[DFT (LDA)] ordered MgS₀.₈Te₀.₂ [I4̄m2, No. 119]: computed E_gap = 1.5 eV
[WC] YAsO₃ [R3m, No. 160]: computed E_gap = 4.3 eV
[DFT-PBEsol] CsKS [R3̄m, No. 166], at the lattice parameters of CsRbS: computed E_gap = 2.0 eV
[DFT (r2SCAN)] RbCdBiI₆ [P312, No. 149]: computed E_gap = 3.1 eV